Compound & Symmetry & System & Method & Remark & Result & lab value \\
\hline
Mg1 O6 Sc2 Zr1 & R3 & - & DFT-HSE06 & - & calculated band gap 6.15 eV & - \\
In2VAsSe6 & P21/m & - & r2SCAN+rVV10 & - & volume 24.9 Å³/atom & - \\
Y3NiO6 & P21/c & - & r2SCAN+U & - & largest atomic moment 0.99 μB; magnetisation 0.00 T; lead of parallel spins over the best other order -1 meV per magnetic atom & - \\
Ir2 O7 V1 & Immm & - & r2SCAN+rVV10 & the magnetic order is undecided & largest atomic moment 0.17 μB; magnetisation 0.04 T; size of the spin polarisation at Fermi level 36 %; lead of parallel spins over the best other order 4 meV per magnetic atom & - \\
Ni1 Sb5 V3 & P2₁ & - & r2SCAN+rVV10 & - & density 7.27 g/cm³; energy above competing phases 67 meV/atom; cohesive energy 3.94 eV/atom; states at Fermi level 0.36 per eV per atom & - \\
Hf1 Mn1 O3 & R3c & - & r2SCAN+U & - & largest atomic moment 4.17 μB; magnetisation 0.00 T; lead of parallel spins over the best other order -24 meV per magnetic atom & - \\
Fe3 Sn4 V3 & P3m1 & - & DFT-r2SCAN & - & volume 17.8 Å³/atom & - \\
Mg3Co2Ru & P-3m1 & (02-21) surface & DFT-r2SCAN & - & surface energy 1.17 J/m2 & - \\
Br6 Cs2 Er1 Tl1 & P2₁/c & - & DFT-HSE06 & 4f levels left out & calculated least direct gap 4.70 eV; calculated band gap with spin-orbit coupling 4.28 eV & - \\
NiSi2Se5F & P1 & - & r2SCAN+rVV10 & - & volume 24.0 Å³/atom & - \\
Ga1 Mo1 Sb1 Se5 & R3m & - & r2SCAN+rVV10 & - & density 6.32 g/cm³; energy above competing phases 204 meV/atom; cohesive energy 3.55 eV/atom; states at Fermi level 0.14 per eV per atom & - \\
Ag1 In1 S2 & I4₁/amd & - & DFT-r2SCAN & - & shear modulus 29 GPa; Young's modulus 76 GPa & - \\
Ba3 N4 Sn3 & P2₁ & - & DFT-r2SCAN & - & largest atomic moment 0.24 μB; magnetisation 0.00 T; size of the spin polarisation at Fermi level 0.00 %; lead of parallel spins over the best other order -22 meV per magnetic atom & - \\
Cr2 Ni1 O6 Zr1 & Pc & - & r2SCAN+U & - & magnetic moment 0.00 μB/atom & - \\
IrSe2 & Pnma & no spin & r2SCAN+rVV10 & - & calculated band gap 0.25 eV & IrSe2 (Pnma): optical gap 1.0 eV (298 K, approximate) \\
Ni1 O5 Sr3 & P1̄ & - & r2SCAN+U & - & calculated band gap 1.58 eV & - \\